Calculated properties

Sr2Pd3 in Immm | DFT-r2SCAN | mean density of states in a window of roughly ±0.2 eV centred on EF 0.331 states/eV per atom | modulus of rigidity (Hill average) 25.17 GPa | Young's modulus (Voigt–Reuss–Hill average) 67.14 GPa | Poisson's ratio (Voigt–Reuss–Hill average) 0.334 | longitudinal acoustic velocity (polycrystalline average) 3.787 km s⁻¹ | polycrystalline transverse sound velocity 1.892 km s⁻¹
ZrVSb in I4/mmm | DFT-r2SCAN | cell volume per atom 19.5 Å^3/atom
WPt3In2 in P4/mmm | DFT-PBEsol | calculated band gap 0.00 eV
V3W in P4/mmm | DFT-PBEsol | intrinsic resistivity at 300 K 14.6 μΩ·cm
K3HF2 in P-3m1 | LAK | CBM effective mass 0.55 m_0
In5GaAs2P4 in C2 | PET-OMAD-S (machine-learned potential) | lowest ω_opt(Γ) (< 0 if imaginary) 58.28 cm^-1
Sn5GeSi3C3 in Cm, (010)-plane biaxial strain: +2%, cell clamped out of plane | DFT-PBEsol | mean density of states in a window of roughly ±0.4 eV centred on EF 0.147 states/eV per atom | elastic strain energy 10.29 meV per atom | average in-plane stress (σxx + σyy)/2 (tensile > 0) 3.862 GPa
HfTi2S4Se2 in P-3m1 | rVV10 | lowest ω_opt(Γ) (< 0 if imaginary) 22.34 cm^-1
Bi4Al3GaO12 in P-1, constrained to the Y4Al3GaO12 lattice | DFT-PBEsol | lowest ω_opt(Γ) (< 0 if imaginary) 71.32 cm^-1
Nb2RuCu in P4/mmm | DFT-HSE06 | calculated band gap 0.00 eV
HgZnS2 in Pna2_1, (001)-plane biaxial strain: +2%, cell clamped out of plane | DFT-r2SCAN | lowest ω_opt(Γ) (< 0 if imaginary) 30.05 cm^-1
SrRh2B2N in I4/mmm, 5 GPa | r2SCAN+SOC | calculated band gap 0.00 eV
NbCo5 in F-43m, 6 GPa | optB86b-vdW | mean density of states in a window of roughly ±0.2 eV centred on EF 1.653 states/eV per atom | near-EF spin polarization -66.63 % | highest spin magnetic moment among all atomic sites 1.521 Bohr magnetons
zinc(II) oxide in R3m, under uniaxial strain of +4.5% in the [0001] direction | PET-OMat-S (machine-learned potential) | elastic strain energy 12.13 meV per atom | uniaxial normal stress (compression negative) 7.313 GPa
TaMoW2 in Fm-3m, constrained to the TaNbW2 lattice | DFT-r2SCAN | mean density of states in a window of roughly ±0.2 eV centred on EF 0.396 states/eV per atom
NbPt3 in Fmmm | HISS | calculated band gap 0.00 eV
Sc4N2O3 in C2/m | DFT-HSE06 | calculated direct gap Eg,dir 3.261 eV
Mn2FeGa in P4/mmm | DFT-r2SCAN (remark: doubtful: it relaxed to a cell whose proportions differ from the given one's by over 8%; without LO-TO splitting) | ω_max(Γ) 267 cm^-1
Ba3SSe2 in P-3m1, constrained to the Pb3SSe2 lattice | PBE0 | calculated direct gap Eg,dir 3.001 eV
TiAs2O6Cl2 in P-3 | SCAN0 | calculated direct gap Eg,dir 5.657 eV
Ti2SiGe3 in Cm | DFT-HSE06 | mean density of states in a window of roughly ±0.2 eV centred on EF 0.378 states/eV per atom
Cd4Zn3S6Se in R3m, +1% (0001) biaxial strain | DFT-r2SCAN | calculated direct gap Eg,dir 1.228 eV
IrCu2 in C2/m | DFT-r2SCAN | enthalpy of formation 0.17 eV/atom
TiTaWRu in P4mm | MACE-MPA-0 (machine-learned potential) | enthalpy of formation -0.36 eV/atom